| formula | space group | system | functional | ⟨dNN⟩ [Å] | thickness t measured between outermost atomic centres [Å] | a-axis length [Å] | b lattice parameter [Å] |
|---|---|---|---|---|---|---|---|
| ReMoS3Se | Pm | 2D sheet, 1L | PBE+D3(BJ) | 2.410 | 3.324 | 3.125 | 5.564 |